Computed values

We ran r2SCAN on orthorhombic FeNi14Rh in Amm2 and found that its average volume of iron atoms by Bader partitioning is 9.8 Å3, its average volume of nickel atoms by Bader partitioning is 10.7 Å3 and its average volume of rhodium atoms by Bader partitioning is 14.3 Å3.